{"compound": "TiN(111) with θ(O) = 1 at the next N sites and θ(H) = 1/3 on top of the O", "system": "reaction O-H* + Ru(PhEt)(Et-chd) → O-Ru(PhEt)(Et-chd·H)* (Ru(PhEt)(Et-chd) = (1-ethyl-1,4-cyclohexadiene)(ethylbenzene)ruthenium), at a gas pressure of 10 Pa, in a 0.93 nm² simulation cell", "method": "transition-state theory on optB88-vdW//r²SCAN+rVV10", "remark": "r2SCAN+rVV10 missed its lab check on sticking probabilities; a higher saddle may lie on the way; crowded by its periodic images; the product can fall back, so it assumes a further step that takes 1 s; with estimated vibrations", "log10 of the net turnover frequency in s⁻¹ at 150 °C, neglecting competing reactions": -11.3, "log10 of the net turnover frequency in s⁻¹ at 250 °C, neglecting competing reactions": -10.0, "log10 of the net turnover frequency in s⁻¹ at 350 °C, neglecting competing reactions": -10.9, "log10 of the net turnover frequency in s⁻¹ at 450 °C, neglecting competing reactions": -11.7}
{"compound": "bare Pt(111)", "system": "reaction Ru(tmm)(CO)3 → C7H5O3Ru* + H* (by C-H scission; Ru(tmm)(CO)3 = tricarbonyl(trimethylenemethane)ruthenium) at a full inhibitor layer of 3-hexyne (bound by hexyne → C6H9* + ½ H2; 3.0 per nm²), less one molecule per cell,, 1.67 nm² cell, gas at 10 Pa", "method": "transition-state theory on r²SCAN+rVV10", "remark": "not checked against measurements; assumes that the H is carried off; with estimated vibrations", "log10 of the net turnover frequency in s⁻¹ at 150 °C, neglecting competing reactions": 1.0, "log10 of the net turnover frequency in s⁻¹ at 250 °C, neglecting competing reactions": 0.5, "log10 of the net turnover frequency in s⁻¹ at 350 °C, neglecting competing reactions": 0.1}
{"compound": "amorphous SiO2 surface with an OH density of 4.1 nm⁻²", "system": "reaction Mo(CO)6 → Mo(CO)5* + CO at a full inhibitor layer of (dimethylamino)dimethyl(octyl)silane (bound by SiMe2(nOct)(NMe2) + H* → SiC10H23* + C2H7N; 2.8 per nm²), less one molecule per cell,, at a gas pressure of 10 Pa, in a 1.45 nm² simulation cell", "method": "transition-state theory on ωB97M-V//r²SCAN+rVV10", "remark": "not checked against measurements; one patch of a glass that a learned potential made; the reference layer relaxed to a lower form; the slab has a lower form; with estimated vibrations", "log10 of the net turnover frequency in s⁻¹ at 150 °C, neglecting competing reactions": -12.3, "log10 of the net turnover frequency in s⁻¹ at 250 °C, neglecting competing reactions": -10.1, "log10 of the net turnover frequency in s⁻¹ at 350 °C, neglecting competing reactions": -8.5}
{"compound": "bare W(110)", "system": "reaction Hf(NMe2)4 → C8H23HfN4* + H* (by C-H scission; Hf(NMe2)4 = tetrakis(dimethylamido)hafnium) at a full inhibitor layer of 1-octanethiol (bound by OctSH → C8H17S* + ½ H2; 6.1 per nm²), 1.48 nm² cell, gas at 10 Pa", "method": "transition-state theory on rev-vdW-DF2//r²SCAN+rVV10", "remark": "not checked against measurements; from a constrained structure, not a true saddle; the final products' energy is unknown; with estimated vibrations", "log10 of the net turnover frequency in s⁻¹ at 150 °C, neglecting competing reactions": -147.6, "log10 of the net turnover frequency in s⁻¹ at 250 °C, neglecting competing reactions": -120.7, "log10 of the net turnover frequency in s⁻¹ at 350 °C, neglecting competing reactions": -102.4}
{"compound": "hydroxylated m-ZrO2(-111) with 4.5 × 10¹⁴ bridging OH/cm²", "system": "reaction O-H* + Ru(acac)3 → O-Ru(acac)2* + Hacac (Ru(acac)3 = tris(acetylacetonato)ruthenium), at a gas pressure of 10 Pa, in a 1.33 nm² simulation cell", "method": "transition-state theory on HSE06-D3(BJ)//r²SCAN+rVV10", "remark": "r2SCAN+rVV10 missed its lab check on sticking probabilities; a lower, reacted state exists; an upper limit; crowded by its periodic images", "log10 of the net turnover frequency in s⁻¹ at 150 °C, neglecting competing reactions": 1.9, "log10 of the net turnover frequency in s⁻¹ at 250 °C, neglecting competing reactions": 2.2, "log10 of the net turnover frequency in s⁻¹ at 350 °C, neglecting competing reactions": 1.2, "log10 of the net turnover frequency in s⁻¹ at 450 °C, neglecting competing reactions": 0.5}
{"compound": "bare Cu(111)", "system": "reaction Ru(tmm)(CO)3 → Ru(tmm)(CO)2* + CO* (Ru(tmm)(CO)3 = tricarbonyl(trimethylenemethane)ruthenium) at a full inhibitor layer of butanoic acid (bound by nPrCOOH → C4H7O2* + ½ H2; 6.1 per nm²), less one molecule per cell,, 1.48 nm² cell, gas at 10 Pa", "method": "transition-state theory on rev-vdW-DF2//r²SCAN+rVV10", "remark": "not checked against measurements; an unconfirmed saddle; the inhibitors move aside, over an unknown barrier; the product can fall back, so it assumes a further step that takes 1 s; with estimated vibrations", "log10 of the net turnover frequency in s⁻¹ at 150 °C, neglecting competing reactions": -38.8, "log10 of the net turnover frequency in s⁻¹ at 250 °C, neglecting competing reactions": -33.9, "log10 of the net turnover frequency in s⁻¹ at 350 °C, neglecting competing reactions": -30.6}
{"compound": "wurtzite ZnO(0001) surface hydroxylated with 5.6 OH/nm² at bridging sites", "system": "reaction MoCl5 → MoCl3* + Cl* + Cl* (in which further bonds part too), at a gas pressure of 10 Pa, in a 1.08 nm² simulation cell", "method": "transition-state theory on optB88-vdW//r²SCAN+rVV10", "remark": "r2SCAN+rVV10 missed its lab check on sticking probabilities; a lower path may exist; includes a rearrangement of the surface; other bonds change too; the polar slab has an unscreened field", "log10 of the net turnover frequency in s⁻¹ at 150 °C, neglecting competing reactions": 4.2, "log10 of the net turnover frequency in s⁻¹ at 250 °C, neglecting competing reactions": 4.1, "log10 of the net turnover frequency in s⁻¹ at 350 °C, neglecting competing reactions": 4.1, "log10 of the net turnover frequency in s⁻¹ at 450 °C, neglecting competing reactions": 4.1}
{"compound": "clean Ru(0001)", "system": "reaction Ru(C6H6)(chd) → Ru(chd)* + C6H6* (Ru(C6H6)(chd) = (benzene)(1,3-cyclohexadiene)ruthenium) at a full inhibitor layer of bis(dimethylamino)dimethylsilane (bound by SiMe2(NMe2)2 → SiC6H17N2* + ½ H2; 1.9 per nm²), at a gas pressure of 10 Pa, in a 1.57 nm² simulation cell", "method": "transition-state theory on rev-vdW-DF2//r²SCAN+rVV10", "remark": "not checked against measurements; from a constrained structure, not a true saddle; the inhibitors move aside, over an unknown barrier; the top may be a constrained point on the way into the layer; with estimated vibrations", "log10 of the net turnover frequency in s⁻¹ at 150 °C, neglecting competing reactions": -11.3, "log10 of the net turnover frequency in s⁻¹ at 250 °C, neglecting competing reactions": -9.5}
{"compound": "amorphous HfO2 with 6.7 OH per nm²", "system": "reaction [C6H6N]* + HfCp(OMe)3 → OMe* + [C6H6N]Hf(C5H5)(OMe)2 (HfCp(OMe)3 = (cyclopentadienyl)trimethoxohafnium) at a full inhibitor layer of aniline (bound by aniline + OH* → C6H6N* + H2O; 4.2 per nm²), less one molecule per cell,, 1.19 nm² cell, gas at 10 Pa", "method": "transition-state theory on r²SCAN+rVV10", "remark": "not checked against measurements; from a constrained structure, not a true saddle; in the adsorbed product the ligand only bridges to the surface; one patch of a glass that a learned potential made; the products lie above the transition state; with estimated vibrations", "log10 of the net turnover frequency in s⁻¹ at 150 °C, neglecting competing reactions": -9.7, "log10 of the net turnover frequency in s⁻¹ at 250 °C, neglecting competing reactions": -9.7, "log10 of the net turnover frequency in s⁻¹ at 350 °C, neglecting competing reactions": -9.7}
{"compound": "clean Mo(110)", "system": "reaction [C6H6N]* + MoF6 → F* + [C6H6N]MoF5* at a full inhibitor layer of aniline (bound by aniline → C6H6N* + ½ H2; 2.6 per nm²), at a gas pressure of 10 Pa, in a 1.54 nm² simulation cell", "method": "transition-state theory on rev-vdW-DF2//r²SCAN+rVV10", "remark": "not checked against measurements; each molecule is taken to wait as the bound ion; the adsorbed precursor is ionized, so this holds only at about one per cell; the product can fall back, so it assumes a further step that takes 1 s; with estimated vibrations", "log10 of the net turnover frequency in s⁻¹ at 250 °C, neglecting competing reactions": -5.4, "log10 of the net turnover frequency in s⁻¹ at 400 °C, neglecting competing reactions": -4.5, "log10 of the net turnover frequency in s⁻¹ at 550 °C, neglecting competing reactions": -5.4}
{"compound": "Cu2O(100) with 5.6 bridging OH per nm² (a model of copper's native oxide), carrying the product of O-H* + Ru(EtCp)(dmpd) → O-Ru(EtCp)* + Hdmpd", "system": "reaction Ru(EtCp)* + H2 → RuH* + EtCpH, at a gas pressure of 10 Pa, in a 1.43 nm² simulation cell", "method": "transition-state theory on HSE06-D3(BJ)//r²SCAN+rVV10", "remark": "not checked against measurements; a spin crossing wasn't calculated; its electronic state is in doubt; the precursor's own reaction is doubtful; the product can fall back, so it assumes a further step that takes 1 s", "log10 of the net turnover frequency in s⁻¹ at 150 °C, neglecting competing reactions": -14.3, "log10 of the net turnover frequency in s⁻¹ at 250 °C, neglecting competing reactions": -13.6, "log10 of the net turnover frequency in s⁻¹ at 350 °C, neglecting competing reactions": -13.1, "log10 of the net turnover frequency in s⁻¹ at 450 °C, neglecting competing reactions": -11.2}
{"compound": "amorphous MoO3 with 4.1 OH per nm² (a model of molybdenum's native oxide)", "system": "reaction MoCl5 → MoCl4* + Cl* at a full inhibitor layer of (dimethylamino)trimethylsilane (bound by SiMe3(NMe2) + H* → SiC3H9* + C2H7N; 2.7 per nm²), less one molecule per cell,, 1.46 nm² cell, gas at 10 Pa", "method": "transition-state theory on rev-vdW-DF2//r²SCAN+rVV10", "remark": "not checked against measurements; a structure isn't fully relaxed; a surface atom is drawn up, over an unknown barrier; from a constrained structure, not a true saddle; one patch of a glass that a learned potential made; the product can fall back, so it assumes a further step that takes 1 s; with estimated vibrations", "log10 of the net turnover frequency in s⁻¹ at 250 °C, neglecting competing reactions": -7.8, "log10 of the net turnover frequency in s⁻¹ at 400 °C, neglecting competing reactions": -9.1, "log10 of the net turnover frequency in s⁻¹ at 550 °C, neglecting competing reactions": -9.9}
{"compound": "β-Si3N4(0001) with 6.0 Si-H and 6.0 NH per nm²", "system": "reaction Si-H* + Ru(tmm)(CO)3 → Si-Ru(CO)3(tmm·H)* (Ru(tmm)(CO)3 = tricarbonyl(trimethylenemethane)ruthenium), 1.50 nm² cell, gas at 10 Pa", "method": "transition-state theory on HSE06-D3(BJ)//r²SCAN+rVV10", "remark": "r2SCAN+rVV10 missed its lab check on sticking probabilities; from a constrained structure, not a true saddle; the product can fall back, so it assumes a further step that takes 1 s; with estimated vibrations", "log10 of the net turnover frequency in s⁻¹ at 150 °C, neglecting competing reactions": -20.8, "log10 of the net turnover frequency in s⁻¹ at 250 °C, neglecting competing reactions": -17.3, "log10 of the net turnover frequency in s⁻¹ at 350 °C, neglecting competing reactions": -16.0, "log10 of the net turnover frequency in s⁻¹ at 450 °C, neglecting competing reactions": -15.8}
{"compound": "amorphous Ta2O5 with an OH density of 4.7 nm⁻², functionalized through Ru(chd)(CO)3 → Ru(chd)(CO)2* + CO, chd = cyclohexadiene", "system": "reaction Ru(chd)(CO)2* + H2 → RuH(CO)2(chd·H)* (and then RuC8H10O2 leaves to the gas), at a gas pressure of 10 Pa, in a 1.27 nm² simulation cell", "method": "transition-state theory on r²SCAN+rVV10", "remark": "not checked against measurements; a higher saddle may lie on the way; a lower path may exist; an upper limit; one patch of a glass that a learned potential made; the precursor's own reaction is doubtful; the saddle may be that of another motion; the slab has a lower form", "log10 of the net turnover frequency in s⁻¹ at 150 °C, neglecting competing reactions": -5.5, "log10 of the net turnover frequency in s⁻¹ at 250 °C, neglecting competing reactions": -3.8, "log10 of the net turnover frequency in s⁻¹ at 350 °C, neglecting competing reactions": -2.5, "log10 of the net turnover frequency in s⁻¹ at 450 °C, neglecting competing reactions": -1.6}
{"compound": "Si(100)-(2×1), with one NH2 and one H on each dimer, and every NH2 on the same side of the row", "system": "reaction Ru(tmm)(CO)3 → Ru(tmm)(CO)2* + CO (Ru(tmm)(CO)3 = tricarbonyl(trimethylenemethane)ruthenium), 1.18 nm² cell, gas at 10 Pa", "method": "transition-state theory on rev-vdW-DF2//r²SCAN+rVV10", "remark": "this method missed its lab check on sticking probabilities", "log10 of the net turnover frequency in s⁻¹ at 150 °C, neglecting competing reactions": -15.2, "log10 of the net turnover frequency in s⁻¹ at 250 °C, neglecting competing reactions": -12.3, "log10 of the net turnover frequency in s⁻¹ at 350 °C, neglecting competing reactions": -10.3, "log10 of the net turnover frequency in s⁻¹ at 450 °C, neglecting competing reactions": -8.8}
{"compound": "amorphous Al2O3 surface with an OH density of 7.2 nm⁻²", "system": "reaction O-[C4H12NSi]* + MoO2(acac)2 → O-MoO(acac)2(O[C4H12NSi])* (MoO2(acac)2 = bis(acetylacetonato)dioxomolybdenum) at a full inhibitor layer of bis(dimethylamino)dimethylsilane (bound by SiMe2(NMe2)2 + H* → SiC4H12N* + C2H7N; 1.8 per nm²), at a gas pressure of 10 Pa, in a 1.11 nm² simulation cell", "method": "transition-state theory on rev-vdW-DF2//r²SCAN+rVV10", "remark": "not checked against measurements; crowded by its periodic images; one patch of a glass that a learned potential made; the slab has a lower form; with estimated vibrations", "log10 of the net turnover frequency in s⁻¹ at 150 °C, neglecting competing reactions": -28.3, "log10 of the net turnover frequency in s⁻¹ at 250 °C, neglecting competing reactions": -23.8, "log10 of the net turnover frequency in s⁻¹ at 350 °C, neglecting competing reactions": -20.7}